DFT results

Cd1 S3 Se1 Zn3 (R3m, No. 160) was studied in HSE06 (remark: without LO-TO splitting), where its highest Γ-point phonon frequency equals 337 1/cm. Mg1 Nb2 Si2 (P4/mbm, No. 127) was studied in PBEsol (remark: without LO-TO splitting), where its highest Γ-point phonon frequency equals 457 1/cm. Ga1 O4 Sb1 (P2_1/c, No. 14) was studied in r2SCAN (remark: without LO-TO splitting), where its highest Γ-point phonon frequency equals 804 1/cm. Ge1 Si3 Ti2 W2 (Pm, No. 6) was studied in PET-OMAD-S (machine-learned potential) (remark: without LO-TO splitting), where its highest Γ-point phonon frequency equals 428 1/cm. Pt1 Se8 Sn1 Zr2 (P3m1, No. 156) was studied in r2SCAN+D3(BJ) (remark: without LO-TO splitting), where its highest Γ-point phonon frequency equals 267 1/cm. Within r2SCAN, Ba1 Se3 (Pc, No. 7) (remark: doubtful: it relaxed to a cell whose proportions differ from the given one's by over 8%; without LO-TO splitting) is found to have a highest Γ-point phonon frequency of 258 1/cm. Within PBEsol, Au1 Ca2 P1 (R3m, No. 160) (remark: without LO-TO splitting) is found to have a highest Γ-point phonon frequency of 266 1/cm. KIrS2 (P63/mmc) was studied in PET-OMAD-S (machine-learned potential) (remark: without LO-TO splitting), where its highest Γ-point phonon frequency equals 341 1/cm. Within r2SCAN, Hf1 Se1 Te1 (F-43m, No. 216) (remark: without LO-TO splitting) is found to have a highest Γ-point phonon frequency of 200 1/cm. Within PBEsol, Ga4PAsSb2 (P3m1) (remark: without LO-TO splitting) is found to have a highest Γ-point phonon frequency of 346 1/cm. antiperovskite Ti3InN (biaxially strained by -1% in the (001) plane) was studied in LDA (remark: without LO-TO splitting), where its highest Γ-point phonon frequency equals 647 1/cm. Cl1 Ga1 (C2/m, No. 12) (shear strain of +2.4% between the [100] and [010] directions) was studied in rVV10 (remark: doubtful: it relaxed to a cell whose proportions differ from the given one's by over 8%; without LO-TO splitting), where its highest Γ-point phonon frequency equals 291 1/cm. Within PBEsol, PbSbO2Br (I4mm) (remark: without LO-TO splitting) is found to have a highest Γ-point phonon frequency of 411 1/cm. Hg1 Na2 S3 Si1 Te1 (Cm, No. 8) (keeping the Ag2HgSiS3Te lattice) was studied in HSE06 (remark: without LO-TO splitting), where its highest Γ-point phonon frequency equals 547 1/cm. Within PET-OMat-S (machine-learned potential), NbTiSi4 (Amm2) (remark: without LO-TO splitting) is found to have a highest Γ-point phonon frequency of 437 1/cm. Within PET-OMat-S (machine-learned potential), La2 P1 Sb1 (P4/mmm, No. 123) (remark: without LO-TO splitting) is found to have a highest Γ-point phonon frequency of 156 1/cm. Within r2SCAN, As2 Ca1 Cd1 Rb2 (P-4m2, No. 115) (remark: without LO-TO splitting) is found to have a highest Γ-point phonon frequency of 233 1/cm. Within r2SCAN+D3(BJ), Hf1 S3 Se7 Zr4 (P3m1, No. 156) (remark: without LO-TO splitting) is found to have a highest Γ-point phonon frequency of 325 1/cm. Cd3 Ga3 I3 Se1 Te2 (P31m, No. 157) was studied in HSE06+D3 (remark: without LO-TO splitting), where its highest Γ-point phonon frequency equals 255 1/cm. PdCu (P4/mmm) (on the lattice of AuCu) was studied in r2SCAN (remark: without LO-TO splitting), where its highest Γ-point phonon frequency equals 182 1/cm. Within PBEsol, Al3BN2P2 (P3m1) (remark: without LO-TO splitting) is found to have a highest Γ-point phonon frequency of 865 1/cm. Ga2 Mg1 Te4 (P-42m, No. 111) was studied in r2SCAN (remark: without LO-TO splitting), where its highest Γ-point phonon frequency equals 268 1/cm. Within r2SCAN, S2 Se3 Sn5 (R-3m, No. 166) (keeping the Pb5S2Se3 lattice) (remark: without LO-TO splitting) is found to have a highest Γ-point phonon frequency of 200 1/cm. Within PET-MAD-S 1.6+D3(BJ) (machine-learned potential), stannite-type Cu2HgSiTe4 (biaxially strained by +3% in the (110) plane) (remark: without LO-TO splitting) is found to have a highest Γ-point phonon frequency of 334 1/cm.